Calculated properties

With PBEsol, we obtain for omega-phase titanium(10-10) (slab thickness = 6.6 Å) (remark: doubtful: it includes the strain energy of another functional's geometry) a surface energy of 2.63 J m-2. Experimentally, Ti (phase not stated) has a mean surface energy of 1.69 J/m² (solid-vapor, at the melting point).

With PBE+D3(BJ), we obtain for a 2D sheet of 3R-niobium diselenide (thickness of 4 layers) a cleavage energy of 0.64 J m-2.

Calculations on WPtTe4 (P21/m) with PBE+D3(BJ) yield an E_f of -0.13 eV atom⁻¹.

Calculations on orthorhombic ordered Sn0.25Si0.75(010) (Fmm2, No. 42) (slab thickness 9.7 Å, H-passivated) with PBE yield an E_vac − E_CBM of 3.77 eV.

Calculations on the (100) surface of In3P2Sb (Imm2) (8.6 Å film) with RPBE+D3 yield a valence band maximum below the vacuum level of 4.89 eV.

Calculations on rock-salt barium oxide(110) (slab thickness = 9.8 Å) with PBEsol yield a mean nearest-neighbour (NN) spacing of 2.614 angstrom, a distance between the top and bottom atomic planes of the slab of 7.669 angstrom and a separation of the closest pair of atoms of 2.553 angstrom.

With PBE, we obtain for substitutional Ge on the Al site (GeAl) in tetragonal Al4CuTi (I4/mmm, No. 139) (with 6.25% germanium) (remark: doubtful) a density of states N(E) averaged over approximately EF ± 0.4 eV of 0.668 states/eV per atom.

With PET-MAD-S 1.6 (machine-learned potential), we obtain for a neutral C vacancy (site 2 of 2) in Hf2TaC3 (Immm) (30-atom cell, from the pure elements) an E_form of 1.43 eV.

With RPBE, we obtain for 4H-zinc sulphide(11-20) (slab thickness = 9.6 Å) a valence band maximum below the vacuum level of 6.14 eV. As measured, ZnS (phase not stated) has an ionisation energy of 7.5 eV.

Calculations on substitutional Ge on the Si site (GeSi) in sinoite (disilicon dinitride oxide) (substitution level 1/12) with PBEsol yield a substitution energy of 2.81 eV.

Calculations on zinc-blende tantalum carbide(110) (slab thickness = 5.0 Å) with PBEsol (remark: doubtful) yield a density of states N(E) averaged over approximately EF ± 0.2 eV of 0.270 states/eV per atom.

Calculations on a neutral Nb monovacancy (VNb) in hexagonal WNbSe4 (P-6m2, No. 187) (54 atoms per supercell) with PBE+D3(BJ) yield a density of states N(E) averaged over approximately EF ± 0.4 eV of 0.355 states/eV per atom.

With PET-OMat-S (machine-learned potential), we obtain for orthorhombic Al3In2P4As (Imm2, No. 44) a bulk modulus of 70 GPa.

With PBE+D3(BJ), we obtain for substitutional Cl on the S site (ClS) (site 5 of 5) in trigonal Sn4GeS5Se5 (P3m1, No. 156) (with 6.67% chlorine) a calculated largest Eg near the Fermi energy of 0.203 eV and a calculated energy gap between occupied and unoccupied states of 0.000 eV.

Calculations on rhombohedral Zr2Hf2CN3 (R-3m, No. 166) with PBEsol yield a density of states N(E) averaged over approximately EF ± 0.4 eV of 0.252 states/eV per atom.

With PBE, we obtain for a (11-20) film of InBP2 (about 7 Å thick (on the ordered crystal's own axes), with N for the outermost P) a mean nearest-neighbour (NN) spacing of 1.912 angstrom, a thickness d from the bottommost to the topmost atom of 5.168 angstrom and a nearest-neighbor distance between a substituted site and the rest of the film of 1.387 angstrom.